Calculated properties

[RPBE at r²SCAN's lattice] zinc-blende BN, Si at the B position neighboring Mg at the B position, charge 0, C1 but nearly Cs symmetry, atom: the defect's Si, with 4 N as neighbours: Einstein frequency along the stiffest axis (all other atoms fixed) = 722 cm^-1
[rev-vdW-DF2] Cu(111) (clean surface), ordered monolayer of the alcohol C10H5F17O (R-OH → RO* + ½ H2, R = 1H,1H,2H,2H-perfluorodecyl) (remark: not checked against measurements; a small difference, which magnifies errors): differential reaction energy per molecule from 2.60 to 3.04 molecules/nm² (negative = favorable) = -1.5 eV, differential reaction energy per molecule from 3.04 to 3.64 molecules/nm² (negative = favorable) = -0.6 eV
[rev-vdW-DF2//r²SCAN+rVV10] β-Si3N4(0001) with 6.0 NH2 and 6.0 NH per nm², etch step (*N)2(*NH)Zr(NH2) + HF(g) + H2O(g) → (*N)2(*NH)ZrF + H2O(g) + NH3(g) (HF replacing NH2, with H2O as the proton's relay; Zr in place of the reacting Si atom; the site also has a dative bond to *NH), 1.50 nm² cell (remark: not checked against measurements): ΔE_rxn with reactants and products at infinite separation = -1.38 eV, final-state energy relative to the separated reactants (products still adsorbed) = -2.31 eV, total desorption energy of the two gaseous products = 0.93 eV
[ωB97X-D3(BJ)] intermediate of the gas-phase oxidative addition Ru(chd)(CO)2 + PH3 → RuH(PH2)(chd)(CO)2, singlet, with both the old and the new bonds; chd: 1,3-cyclohexadiene: molar entropy at 298 K and 1 bar referenced to the isolated reactants = -153.3 J/(mol K), Hirshfeld partial charge summed over the first reactant's atoms = 0.03 e